DFT results

NH3* dissociation to NH2* and H* on the Ru(0001) surface at a Cp precoverage of 1.9 nm⁻² (in-plane cell area 1.59 nm²) was studied in RPBE//rev-vdW-DF2 (remark: the clean surface's cell may differ in width), where its transition-state destabilization relative to the clean surface, both energies referenced to the gas (positive = less stable) equals 0.23 eV.